{"formula": "monoclinic ZrO2", "sg": "No. 14", "case": "complex formed by O-site F and Zr-site Nb, charge +1, spin 1/2, on the O site with 3 Zr at a mean 2.09 Å, about C1 symmetry, nucleus: Zr with 7 O at 2.05 to 2.31 Å, 3.5 Å from the atom with the most spin", "xc": "DD-PBE0 on HSE06 geometries", "remark": "hardly checked against measurements for such a metal; the isotropic part lacks core polarization", "anisotropic component (A∥ − A_iso)/2 of the ⁹¹Zr hyperfine tensor [MHz]": -0.39}